DFT results

## Ni [#225], type-B ledge (close-packed, with a triangular microfacet as its riser) on the (111)-oriented surface, unreconstructed, one layer high, from the vicinal (775) surface with terraces 13.4 Å wide
LDA on rescaled PBEsol geometries results
remark: the same calculation in r2SCAN+rVV10 missed its lab check
step formation energy E_step per unit cell along the step: 443 meV
formation energy per unit length of step edge: 182.8 meV/Å